Simulation summary

bare TaN(100), cubic phase, distorted, reaction MoCl5 → MoCl4* + Cl* at a full inhibitor layer of (dimethylamino)trimethylsilane (bound by SiMe3(NMe2) → SiC5H14N* + ½ H2; 1.9 per nm²), less one molecule per cell,, slab cell with a surface area of 1.54 nm² by r²SCAN+rVV10 (remark: its electronic state is in doubt; the ideal slab's distortion is peculiar to this cell) -> Bader charge of the reacting Ta atom at the transition state 1.95 e, Bader charge of the reacting N atom at the transition state -1.77 e, Bader charge of the reacting Mo atom at the transition state 1.15 e, Bader charge of the reacting Cl atom at the transition state -0.64 e